[DFT (LDA)] Ag2CaSnCl6 (space group R3): volume = 24.3 Å³/atom